Computed values

Ni2O(SO4) (C2/m) by r²SCAN+U => mean Bader basin volume V_Bader of Ni 10.1 Å3, mean Bader basin volume V_Bader of S 3.5 Å3, mean Bader basin volume V_Bader of O 14.3 Å3
monoclinic Sr2P2Se6 (P21/c, #14) by r²SCAN+rVV10 => mean Bader basin volume V_Bader of Sr 19.6 Å3, mean Bader basin volume V_Bader of P 14.7 Å3, mean Bader basin volume V_Bader of Se 33.0 Å3
tetragonal Ti2Ru5AlB2 (P4/mbm, #127) by r2SCAN => mean Bader basin volume V_Bader of Ti 9.4 Å3, mean Bader basin volume V_Bader of Ru 17.2 Å3, mean Bader basin volume V_Bader of Al 5.2 Å3, mean Bader basin volume V_Bader of B 7.2 Å3
orthorhombic YAlSi (Cmcm, #63) by r2SCAN => mean Bader basin volume V_Bader of Y 16.0 Å3, mean Bader basin volume V_Bader of Al 14.1 Å3, mean Bader basin volume V_Bader of Si 28.7 Å3